PW91 gives ReMoTe4 in P-6m2 (remark: doubtful: it includes the strain energy of another functional's geometry) an energy of formation of -0.04 eV/atom.
HSE06@PBE predicts that YInN2 in P4/nmm (+0.75% biaxial strain in the (001) plane) has a calculated smallest direct gap of 1.920 eV.
hybrid DFT (HSE06) predicts that orthorhombic In₄GaP₅ (indium gallium phosphide) in Imm2 has a calculated smallest direct gap of 1.643 eV. When Ga0.2In0.8P (alloy, F-43m) is measured, the band gap is 1.54 eV (single crystal, 300 K, direct, absorption).
DFT (r2SCAN) predicts that hexagonal TaV₄WC₆ (tantalum vanadium tungsten carbide) in P6̄ ((0001) plane strained biaxially by +1.6%) has a density of states within about 0.4 eV of the Fermi level of 0.841 states/eV per atom, an energy relative to the unstrained cell of 9.486 meV/atom and a mean in-plane stress, positive in tension of 9.323 GPa.
DFT (PBEsol) gives trigonal HfZr₃Nb₂N₆ (hafnium zirconium niobium nitride) in P3m1 ((0001) plane strained biaxially by -1%) a calculated band gap of 0.00 eV.
GW (G₀W₀@LDA) gives hexagonal YSeH in P6̄m2 ((0001) plane strained biaxially by +1.5%) a calculated band gap of 2.10 eV.
DFT (r2SCAN) predicts that trigonal YGaAlN₃ (yttrium gallium aluminum nitride) in P3m1 (remark: doubtful: the cell is unstable against strain in DFT) has a shear modulus (Hill average) of 78.95 GPa, a Young's modulus (Hill average) of 210.4 GPa, an elastic constant C11 of 376.1 GPa, an elastic constant C12 of 148.1 GPa, an elastic constant C13 of 91.54 GPa and an elastic constant C33 of 468.8 GPa.
PBE+D3(BJ) predicts that tetragonal KNbCl₆ (potassium niobium chloride) in I4̄m2 (remark: doubtful) has a hole mass (harmonic mean over directions) of 1.615 m_e.
CHGNet 0.3.0 (machine-learned potential) gives monoclinic SiGe₅N₈ in Pm ((001) plane strained biaxially by -2.4%) a volume of 12.2 Å³/atom.
DFT (PBE) predicts that a nanosheet of PbO (lead oxide) (keeping the SnO lattice) has a mean distance to the nearest neighbour of 2.306 Å, a height between the outermost atoms of 2.541 Å and a mean distance from the Pb site to its 4 nearest neighbours of 2.306 Å.
DFT (r2SCAN) predicts that hexagonal TlSe (thallium selenide) in P6₃/mmc (wurtzite input cell) has a density of 7.048 g/cm³, a mean distance to the nearest neighbour of 2.911 Å, a lattice constant a of 5.146 Å, a lattice constant c of 5.823 Å and a shortest distance from Tl to another atom of 2.911 Å. Experimentally, TlSe (tetragonal, I4/mcm) has a density of 8.2 g/cm³.
DFT (PBEsol) gives orthorhombic TiVGe₂Si₂ in F222 a density of states within about 0.2 eV of the Fermi level of 0.352 states/eV per atom.